Calculations on a (110)-oriented film of TiRh8 (thickness ≈ 11 Å, indexed as {100} in the underlying cubic cell, Pd substituted for the outermost Rh) with r2SCAN meta-GGA yield a work function of 4.68 eV.